## the gas-phase reaction SeCl → Se + Cl
a collision-limit estimate on ωB97M(2)//PBE0-D3(BJ) results
remark: not checked against measurements
log10 of the upper limit to the high-pressure-limit rate constant (s⁻¹) at 200 °C: -13.9
log10 of the upper limit to the high-pressure-limit rate constant (s⁻¹) at 300 °C: -8.9
log10 of the upper limit to the high-pressure-limit rate constant (s⁻¹) at 400 °C: -5.3

## gas-phase reaction SiCl3(NMe2) → SiCl2(NMe2) + Cl
a collision-limit estimate on PBE0-D3(BJ) results
remark: not checked against measurements
log10 of the upper limit to the high-pressure-limit rate constant (s⁻¹) at 200 °C: -32.3
log10 of the upper limit to the high-pressure-limit rate constant (s⁻¹) at 300 °C: -23.6
log10 of the upper limit to the high-pressure-limit rate constant (s⁻¹) at 400 °C: -17.6

## gas-phase reaction FeF3 → FeF2 + F
a collision-limit estimate on r2SCAN-D4//PBE0-D3(BJ) results
remark: not checked against measurements
log10 of the upper limit to the high-pressure-limit rate constant (s⁻¹) at 200 °C: -25.9
log10 of the upper limit to the high-pressure-limit rate constant (s⁻¹) at 300 °C: -18.6
log10 of the upper limit to the high-pressure-limit rate constant (s⁻¹) at 400 °C: -13.4

## gas-phase reaction TeH(SiH3) → TeH + SiH3
a collision-limit estimate on r2SCAN-D4//PBE0-D3(BJ) results
remark: not checked against measurements; spin-orbit coupling is treated only roughly
log10 of the upper limit to the high-pressure-limit rate constant (s⁻¹) at 200 °C: -10.5
log10 of the upper limit to the high-pressure-limit rate constant (s⁻¹) at 300 °C: -5.8
log10 of the upper limit to the high-pressure-limit rate constant (s⁻¹) at 400 °C: -2.5

## gas-phase reaction MnBr → Mn + Br
a collision-limit estimate on PBE0-D3(BJ) results
remark: not checked against measurements
log10 of the upper limit to the high-pressure-limit rate constant (s⁻¹) at 200 °C: -20.2
log10 of the upper limit to the high-pressure-limit rate constant (s⁻¹) at 300 °C: -14.2
log10 of the upper limit to the high-pressure-limit rate constant (s⁻¹) at 400 °C: -10.0

## gas-phase reaction Ti(NCO)(OMe)3 → Ti(OMe)3 + NCO
a collision-limit estimate on PBE0-D3(BJ) results
remark: not checked against measurements
log10 of the upper limit to the high-pressure-limit rate constant (s⁻¹) at 200 °C: -25.9
log10 of the upper limit to the high-pressure-limit rate constant (s⁻¹) at 300 °C: -17.8
log10 of the upper limit to the high-pressure-limit rate constant (s⁻¹) at 400 °C: -12.1

## gas-phase reaction Ir(thd)(cod) → Ir(thd) + cod, cod: 1,5-cyclooctadiene, thd: 2,2,6,6-tetramethyl-3,5-heptanedionato
a collision-limit estimate on PBE0-D3(BJ) results
remark: not checked against measurements
log10 of the upper limit to the high-pressure-limit rate constant (s⁻¹) at 200 °C: -33.4
log10 of the upper limit to the high-pressure-limit rate constant (s⁻¹) at 300 °C: -23.9
log10 of the upper limit to the high-pressure-limit rate constant (s⁻¹) at 400 °C: -17.2

## gas-phase reaction Sn(NEt2)2 → Sn(NEt2) + NEt2
a collision-limit estimate on r2SCAN-D4//PBE0-D3(BJ) results
remark: not checked against measurements
log10 of the upper limit to the high-pressure-limit rate constant (s⁻¹) at 200 °C: -4.3
log10 of the upper limit to the high-pressure-limit rate constant (s⁻¹) at 300 °C: -0.1
log10 of the upper limit to the high-pressure-limit rate constant (s⁻¹) at 400 °C: 2.9

## gas-phase reaction ZnMe(OEt) → Zn(OEt) + Me
a collision-limit estimate on r2SCAN-D4//PBE0-D3(BJ) results
remark: not checked against measurements
log10 of the upper limit to the high-pressure-limit rate constant (s⁻¹) at 200 °C: -14.9
log10 of the upper limit to the high-pressure-limit rate constant (s⁻¹) at 300 °C: -9.2
log10 of the upper limit to the high-pressure-limit rate constant (s⁻¹) at 400 °C: -5.2

## gas-phase reaction TaCl5(AsH3) → TaCl5 + AsH3
a collision-limit estimate on CCSD(T)//PBE0-D3(BJ) results
remark: not checked against measurements
log10 of the upper limit to the high-pressure-limit rate constant (s⁻¹) at 200 °C: 12.7

## gas-phase reaction BMeF2 → BMeF + F
a collision-limit estimate on CCSD(T)//PBE0-D3(BJ) results
remark: not checked against measurements
log10 of the upper limit to the high-pressure-limit rate constant (s⁻¹) at 200 °C: -61.7
log10 of the upper limit to the high-pressure-limit rate constant (s⁻¹) at 300 °C: -47.9
log10 of the upper limit to the high-pressure-limit rate constant (s⁻¹) at 400 °C: -38.2

## gas-phase reaction Cr(C2H4)(CO)5 → Cr(CO)5 + C2H4
a collision-limit estimate on ωB97M-V//PBE0-D3(BJ) results
remark: not checked against measurements
log10 of the upper limit to the high-pressure-limit rate constant (s⁻¹) at 200 °C: 6.3
log10 of the upper limit to the high-pressure-limit rate constant (s⁻¹) at 300 °C: 8.4
log10 of the upper limit to the high-pressure-limit rate constant (s⁻¹) at 400 °C: 9.8

## gas-phase reaction AuCl(thf) → AuCl + THF, thf: tetrahydrofuran
a collision-limit estimate on r2SCAN-D4//PBE0-D3(BJ) results
remark: not checked against measurements
log10 of the upper limit to the high-pressure-limit rate constant (s⁻¹) at 200 °C: 1.7
log10 of the upper limit to the high-pressure-limit rate constant (s⁻¹) at 300 °C: 4.5
log10 of the upper limit to the high-pressure-limit rate constant (s⁻¹) at 400 °C: 6.4

## the gas-phase reaction TeMe(SMe) → TeMe + SMe
a collision-limit estimate on r2SCAN-D4//PBE0-D3(BJ) results
remark: not checked against measurements; spin-orbit coupling is treated only roughly
log10 of the upper limit to the high-pressure-limit rate constant (s⁻¹) at 200 °C: -5.1
log10 of the upper limit to the high-pressure-limit rate constant (s⁻¹) at 300 °C: -1.2
log10 of the upper limit to the high-pressure-limit rate constant (s⁻¹) at 400 °C: 1.6

## gas-phase reaction IrCp(CO)(OH2) → IrCp(CO) + H2O
a collision-limit estimate on CCSD(T)//PBE0-D3(BJ) results
remark: not checked against measurements; a ground state's spin is unsure
log10 of the upper limit to the high-pressure-limit rate constant (s⁻¹) at 200 °C: 8.5
log10 of the upper limit to the high-pressure-limit rate constant (s⁻¹) at 300 °C: 10.1
log10 of the upper limit to the high-pressure-limit rate constant (s⁻¹) at 400 °C: 11.2

## gas-phase reaction MgCp(OSiMe3) → MgCp + OSiMe3
a collision-limit estimate on ωB97M-V//PBE0-D3(BJ) results
remark: not checked against measurements
log10 of the upper limit to the high-pressure-limit rate constant (s⁻¹) at 200 °C: -34.6
log10 of the upper limit to the high-pressure-limit rate constant (s⁻¹) at 300 °C: -25.2
log10 of the upper limit to the high-pressure-limit rate constant (s⁻¹) at 400 °C: -18.5

## the gas-phase reaction Ru(CO)4(PH3) → Ru(CO)4 + PH3
a collision-limit estimate on r2SCAN-D4//PBE0-D3(BJ) results
remark: not checked against measurements
log10 of the upper limit to the high-pressure-limit rate constant (s⁻¹) at 200 °C: 3.5
log10 of the upper limit to the high-pressure-limit rate constant (s⁻¹) at 300 °C: 6.0
log10 of the upper limit to the high-pressure-limit rate constant (s⁻¹) at 400 °C: 7.7

## gas-phase reaction Hf(NMe2)2(OH)2 → Hf(NMe2)2(OH) + OH
a collision-limit estimate on PBE0-D3(BJ) results
remark: not checked against measurements
log10 of the upper limit to the high-pressure-limit rate constant (s⁻¹) at 200 °C: -40.8
log10 of the upper limit to the high-pressure-limit rate constant (s⁻¹) at 300 °C: -30.7
log10 of the upper limit to the high-pressure-limit rate constant (s⁻¹) at 400 °C: -23.6

## gas-phase reaction SiPh(NMe2)3 → Si(NMe2)3 + Ph
a collision-limit estimate on ωB97M(2)//PBE0-D3(BJ) results
remark: not checked against measurements
log10 of the upper limit to the high-pressure-limit rate constant (s⁻¹) at 200 °C: -28.0
log10 of the upper limit to the high-pressure-limit rate constant (s⁻¹) at 300 °C: -19.5
log10 of the upper limit to the high-pressure-limit rate constant (s⁻¹) at 400 °C: -13.6

## the gas-phase reaction Al(dmamp)3 → Al(dmamp)2 + dmamp, dmamp: 1-dimethylamino-2-methyl-2-propoxo
a collision-limit estimate on PBE0-D3(BJ) results
remark: not checked against measurements
log10 of the upper limit to the high-pressure-limit rate constant (s⁻¹) at 200 °C: -30.1
log10 of the upper limit to the high-pressure-limit rate constant (s⁻¹) at 300 °C: -21.0
log10 of the upper limit to the high-pressure-limit rate constant (s⁻¹) at 400 °C: -14.7

## gas-phase reaction AlBr3 → AlBr2 + Br
a collision-limit estimate on ωB97M(2)//PBE0-D3(BJ) results
remark: not checked against measurements
log10 of the upper limit to the high-pressure-limit rate constant (s⁻¹) at 200 °C: -27.8
log10 of the upper limit to the high-pressure-limit rate constant (s⁻¹) at 300 °C: -20.0
log10 of the upper limit to the high-pressure-limit rate constant (s⁻¹) at 400 °C: -14.5

## gas-phase reaction Ga(SH)3 → Ga(SH)2 + SH
a collision-limit estimate on PBE0-D3(BJ) results
remark: not checked against measurements
log10 of the upper limit to the high-pressure-limit rate constant (s⁻¹) at 200 °C: -18.7
log10 of the upper limit to the high-pressure-limit rate constant (s⁻¹) at 300 °C: -12.3
log10 of the upper limit to the high-pressure-limit rate constant (s⁻¹) at 400 °C: -7.8

## the gas-phase reaction ReBr5 → ReBr4 + Br
a collision-limit estimate on ωB97M(2)//PBE0-D3(BJ) results
remark: not checked against measurements; a ground state's spin is unsure
log10 of the upper limit to the high-pressure-limit rate constant (s⁻¹) at 200 °C: -5.5
log10 of the upper limit to the high-pressure-limit rate constant (s⁻¹) at 300 °C: -1.6
log10 of the upper limit to the high-pressure-limit rate constant (s⁻¹) at 400 °C: 1.2

## gas-phase reaction SeHCl → SeCl + H
a collision-limit estimate on ωB97M(2)//PBE0-D3(BJ) results
remark: not checked against measurements
log10 of the upper limit to the high-pressure-limit rate constant (s⁻¹) at 200 °C: -17.4
log10 of the upper limit to the high-pressure-limit rate constant (s⁻¹) at 300 °C: -11.6
log10 of the upper limit to the high-pressure-limit rate constant (s⁻¹) at 400 °C: -7.5

## gas-phase reaction ZnClI → ZnI + Cl
a collision-limit estimate on PBE0-D3(BJ) results
remark: not checked against measurements
log10 of the upper limit to the high-pressure-limit rate constant (s⁻¹) at 200 °C: -28.9
log10 of the upper limit to the high-pressure-limit rate constant (s⁻¹) at 300 °C: -20.9
log10 of the upper limit to the high-pressure-limit rate constant (s⁻¹) at 400 °C: -15.3

## gas-phase reaction [GaMe2(SH)]2 → 2 GaMe2(SH)
a collision-limit estimate on ωB97M(2)//PBE0-D3(BJ) results
remark: not checked against measurements
log10 of the upper limit to the high-pressure-limit rate constant (s⁻¹) at 200 °C: 7.1
log10 of the upper limit to the high-pressure-limit rate constant (s⁻¹) at 300 °C: 9.4
log10 of the upper limit to the high-pressure-limit rate constant (s⁻¹) at 400 °C: 10.9

## gas-phase reaction InMe2(NCO) → InMe2 + NCO
a collision-limit estimate on ωB97M(2)//PBE0-D3(BJ) results
remark: not checked against measurements
log10 of the upper limit to the high-pressure-limit rate constant (s⁻¹) at 200 °C: -27.1
log10 of the upper limit to the high-pressure-limit rate constant (s⁻¹) at 300 °C: -19.2
log10 of the upper limit to the high-pressure-limit rate constant (s⁻¹) at 400 °C: -13.6

## gas-phase reaction GaCl2(acac) → GaCl2 + acac, acac: acetylacetonato
a collision-limit estimate on ωB97M(2)//PBE0-D3(BJ) results
remark: not checked against measurements
log10 of the upper limit to the high-pressure-limit rate constant (s⁻¹) at 200 °C: -27.9
log10 of the upper limit to the high-pressure-limit rate constant (s⁻¹) at 300 °C: -19.4
log10 of the upper limit to the high-pressure-limit rate constant (s⁻¹) at 400 °C: -13.4

## gas-phase reaction Ge(CH2tBu)Cl3 → GeCl3 + CH2tBu
a collision-limit estimate on CCSD(T)//PBE0-D3(BJ) results
remark: not checked against measurements
log10 of the upper limit to the high-pressure-limit rate constant (s⁻¹) at 200 °C: -16.2
log10 of the upper limit to the high-pressure-limit rate constant (s⁻¹) at 300 °C: -9.8
log10 of the upper limit to the high-pressure-limit rate constant (s⁻¹) at 400 °C: -5.3

## the gas-phase reaction GaMe3(OH2) → GaMe3 + H2O
a collision-limit estimate on CCSD(T)//PBE0-D3(BJ) results
remark: not checked against measurements; at the collision or kT/h limit
log10 of the upper limit to the high-pressure-limit rate constant (s⁻¹) at 400 °C: 13.1

## the gas-phase reaction WCp(CO)2(NO) → W(CO)2(NO) + Cp
a collision-limit estimate on ωB97M(2)//PBE0-D3(BJ) results
remark: not checked against measurements
log10 of the upper limit to the high-pressure-limit rate constant (s⁻¹) at 200 °C: -44.8
log10 of the upper limit to the high-pressure-limit rate constant (s⁻¹) at 300 °C: -33.3
log10 of the upper limit to the high-pressure-limit rate constant (s⁻¹) at 400 °C: -25.2

## gas-phase reaction [AlH2(OH)]2 → 2 AlH2(OH)
a collision-limit estimate on r2SCAN-D4//PBE0-D3(BJ) results
remark: not checked against measurements
log10 of the upper limit to the high-pressure-limit rate constant (s⁻¹) at 200 °C: -7.0
log10 of the upper limit to the high-pressure-limit rate constant (s⁻¹) at 300 °C: -2.5
log10 of the upper limit to the high-pressure-limit rate constant (s⁻¹) at 400 °C: 0.6